DFT results

Crystal; Symmetry; Case; Method; Remark; Defect formation energy [eV]
C2SZr3; P6_3/mmc; point defect S_C[0], 48-atom cell, μ_i = μ_i(pure element); SevenNet-0 (machine-learned potential); -; -0.91
MnRh6Ti5; P2/m; point defect V_Ti[0] (next to 8 Rh and 4 Ti), 24-atom cell, μ_i = μ_i(pure element); DFT-r2SCAN; -; 2.06
Pt5S2Se3Te5; P3m1; neutral Se-on-Pt antisite (site 2 of 5), 60-atom cell, from the pure elements; DFT (LDA); doubtful: it includes the strain energy of another functional's geometry; 1.33
Cl4Cs2F2Se; I4/mmm; point defect Cl_i[0], 36-atom cell, μ_i = μ_i(pure element); MACE-MPA-0 (machine-learned potential); -; 0.58
BHf2Te; R-3m; point defect Te_B[0], 28-atom cell, μ_i = μ_i(pure element); r2SCAN+SOC; doubtful: it includes the strain energy of another functional's geometry; 1.08
CoCrPt2; P4/mmm; point defect Co_Pt[0], 32-atom cell, μ_i = μ_i(pure element); DFT-PBEsol; doubtful; 0.48
Pb4Se3Te; I4/mmm; point defect H_i[0], 40-atom cell, μ_i = μ_i(pure element); PET-MAD-S 1.6 (machine-learned potential); -; 1.24
Al3AsInP3; Cm; point defect V_As[0], 48-atom cell, μ_i = μ_i(pure element); DFT (LDA); doubtful: it includes the strain energy of another functional's geometry; 4.49
GeSi3Sn4; Amm2; point defect V_Sn[0] (next to 2 Si and 2 Sn), 32-atom cell, μ_i = μ_i(pure element); DFT-HSE06; doubtful: it includes the strain energy of another functional's geometry; 3.14
AlPd12Sc3; P4/mmm; point defect Al_Pd[0] (site 1 of 5), 32-atom cell, μ_i = μ_i(pure element); DFT-PBEsol; -; -0.95
Mo3S2Te6W; Imm2; point defect Te_Mo[0] (next to 6 Te), 24-atom cell, μ_i = μ_i(pure element); DFT-r2SCAN; doubtful: it includes the strain energy of another functional's geometry; 3.68
LaNiP2V; I-4m2; point defect v_P[0], 25-atom cell, μ_i = μ_i(pure element); DFT-HSE06; doubtful: it includes the strain energy of another functional's geometry; 3.52
NbWMoCo5; Amm2; neutral Nb vacancy, 32-atom cell, from the pure elements; DFT-r2SCAN; doubtful; 2.57
SSn3Zr5; P6_3/mcm; point defect V_Sn[0], 36-atom cell, μ_i = μ_i(pure element); MACE-MPA-0 (machine-learned potential); -; 3.26
As4Pd3Sr2Ti; P-4m2; point defect Sr_Ti[0], 40-atom cell, μ_i = μ_i(pure element); PET-OMAD-S (machine-learned potential); -; 0.34
CFeHfRu2; P4/mmm; point defect Hf_Ru[0], 30-atom cell, μ_i = μ_i(pure element); DFT-HSE06; doubtful: it includes the strain energy of another functional's geometry; 1.67
Al7As7InP; Cm; point defect V_As[0] (site 1 of 5), 32-atom cell, μ_i = μ_i(pure element); SCAN; doubtful: it includes the strain energy of another functional's geometry; 4.45
Mn2S6Ta; C2/m; point defect V_S[0] (next to 3 Mn), 27-atom cell, μ_i = μ_i(pure element); r2SCAN+rVV10; -; 1.17
Cd2HgMg2Te5; C2; point defect V_Mg[0], 30-atom cell, μ_i = μ_i(pure element); optB88-vdW; doubtful: it includes the strain energy of another functional's geometry; 3.12
Al8Hf3Sc; P3m1; point defect V_Hf[0] (next to 12 Al, 1 Hf and 3 Sc), 36-atom cell, μ_i = μ_i(pure element); PET-MAD-S 1.6 (machine-learned potential); -; 2.44
Al3CoSc2; P6_3/mmc; point defect Co_Sc[0], 36-atom cell, μ_i = μ_i(pure element); DFT-r2SCAN; -; 1.61
AuCu2Mg3Y3; P31m; point defect Au_Cu[0], 27-atom cell, μ_i = μ_i(pure element); DFT-PBEsol; -; -1.56
Ta6CoC3S6; C2/m; neutral Ta vacancy (6-fold site), 32-atom cell, from the pure elements; DFT-r2SCAN; -; 4.74
AlGa2N2P; P3m1; point defect V_N[0] (next to 3 Al and 1 Ga), 24-atom cell, μ_i = μ_i(pure element); DFT-r2SCAN; -; 4.64